DFT results

Formula, Case, Theory, Remark, Result
am-Ga₂O₃, "Ga atom (bonded to 5 O; 3.76 Å from the defect) at interstitial H (charge -1; as H on metal; nearest metals Ga at 1.6 Å, Ga at 2.5 Å, Ga at 2.6 Å, Ga at 2.8 Å and Ga at 3.7 Å)", r²SCAN, "not checked against measurements; a learned potential made the glass; usually not the lowest form at this charge; includes a lasting rearrangement of the glass; without the cell's charged background, about 0.2 eV higher per unit of positive charge; with the core hole its sign may differ", initial-state Ga 1s binding energy relative to the average for gallium in the defect-free film -0.32 eV; change in the atom's initial-state Ga 1s binding energy on introducing the defect -0.44 eV
a-SiO₂ with a surface OH coverage of 4.1 per nm², "tricarbonyl(cycloheptatriene)molybdenum adsorbed on a full inhibitor layer of acetic acid (bound by AcOH + OH* → C2H3O2* + H2O; 3.4 per nm²), 1.45 nm² supercell", rev-vdW-DF2//r2SCAN+rVV10, not checked against measurements; one patch of a glass that a learned potential made; the slab has a lower form, "adsorption energy for molecular (undissociated) adsorption, negative if favorable -0.64 eV"
Sb_2O≡Ga• centre near the interface of Al₂O₃ on Ga-terminated GaSb(001), "0.2 Å into the GaSb from interface 1, the upper cation-terminated (001) face of GaSb against Al2O3, total charge 0, reaction: Ga• + H2 → Ga-H + H", r2SCAN + harmonic transition-state theory, "one path at one site in one model; the released atom ends up bonded, not free; the products have a lower arrangement; only H's modes are counted; no tunnelling; not checked against measurements", hydrogen-to-deuterium isotope effect on the backward reaction rate at 125 °C 2.4; hydrogen-to-deuterium isotope effect on the backward reaction rate at 400 °C 1.8
gaseous Hf(OEt)2, name: diethoxohafnium, r2SCAN-D4//ωB97X-D3(BJ), not checked against measurements, vertical ionisation energy (VIE) 6.09 eV; IP_ad 5.68 eV; AEA 0.43 eV; vertical photodetachment energy of the anion 0.78 eV
bare Mo(110) slab, "reaction [C4H9S]* + TaCl5 → Cl* + [C4H9S]TaCl4* at a full inhibitor layer of butanethiol (bound by BuSH → C4H9S* + ½ H2; 5.9 per nm²), less one molecule per cell,, 1.54 nm² supercell", rev-vdW-DF2//r2SCAN+rVV10, not checked against measurements; other bonds change too; the separated products may be too high, overall energy change of reaction from isolated reactants to isolated products 1.39 eV
otherwise H-covered Si(110), "band of the antisymmetric stretch of H bonded to two Si (one mode per cell) at the reacting site after the step SiH2Cl* → SiH* + HCl(g) (at two bonded surface atoms (Ge-SiH2Cl and Ge-H)), 1.3 nm² cell", PBEsol, "not checked against measurements; the product may have lower forms; rough, from few k-points", in-plane IR intensity per cell (x + y) 2200 km/mol
gas-phase dissociative electron attachment e⁻ + Al(vinyl)3 → Al(vinyl)2⁻ + C2H3, -, PBE0-D3(BJ)//ωB97X-D3(BJ), not checked against measurements, thermodynamic threshold energy at 0 K 2.74 eV
clean (100) surface of TiN, "F atom (bonded to N; one of 3 alike) of intact adsorbed NF3, adsorbed at an areal density of 0.86/nm²", r2SCAN+rVV10, "at best metastable, as a reacted form is lower", F–N bond length 1.39 angstrom; height above the topmost non-hydrogen atom of the adsorbate-free surface 2.8 angstrom
coincidence interface of Mo(110) with Al-terminated α-Al2O3(0001), "11:4 surface unit cells, twist angle 7.1°, in-plane strain in Al₂O₃ of 2.4% and -3.9%", r2SCAN+rVV10, "the same calculation in r2SCAN missed its lab check; an idealized interface; the partner is strained, as a thick film wouldn't be", "interfacial adhesion energy 1.90 J/m²; work of separation for cleavage at the interface, each surface retaining its interfacial atoms 2.59 J/m²"
a free-standing (-101) film of 8 cation layers cut from monoclinic (P21/c) HfO2, with 1 H2O taken up on each face per 35 Å² cell, r2SCAN+rVV10, not checked against measurements, "effective coordination number in cation layer 1 from the surface, averaged over both faces 5.8; effective coordination number in cation layer 2 from the surface, averaged over both faces 6.7; effective coordination number in cation layer 3 from the surface, averaged over both faces 6.7; effective coordination number in cation layer 4 from the surface, averaged over both faces 6.8"
bare amorphous InGaZnO₄ substrate, "N atom (bonded to 2 C and Ti, and to Ga of the surface) of intact adsorbed Ti(NMe2)4, adsorbed at an areal density of 0.86/nm²", r2SCAN ΔSCF on r2SCAN+rVV10 geometries, "its lab check passed, but had no case like this; one small patch, and a learned potential made the glass; at best metastable, as a reacted form is lower", binding energy E_b of the nitrogen 1s level with respect to the vacuum level of the surface without adsorbates (calibrated to one measured line) 404.04 eV
corundum (Al₂O₃), "C(Al)-F(O) associate, charge +2, C1 symmetry, local vibrational mode: the 2nd highest of 3", r²SCAN, "its lab check passed, but had no case like this", ω_harm 1386 cm⁻¹; harmonic vibrational wavenumber after ¹²C → ¹³C isotopic substitution of the defect's C 1345 cm⁻¹